Computed values

Calculations on NiAu8 (I4/mmm) with revTPSS yield a density of 18.52 g/cm³ and a states at Fermi level of 0.35 per eV per atom.
Calculations on ordered Hf0.5Zr0.5O2 (P21, no. 4) with r2SCAN yield a density of 7.92 g/cm³, an energy above competing phases of 0 meV/atom and a cohesive energy of 7.67 eV/atom.
With r²SCAN+rVV10, we obtain for In2AlO4F (Pnma, no. 62) a density of 6.24 g/cm³, an energy above competing phases of 48 meV/atom and a cohesive energy of 5.16 eV/atom.
Calculations on BiMgTe (R-3m, no. 166) with r2SCAN yield a density of 5.58 g/cm³, an energy above competing phases of 83 meV/atom, a cohesive energy of 2.71 eV/atom and a states at Fermi level of 0.01 per eV per atom.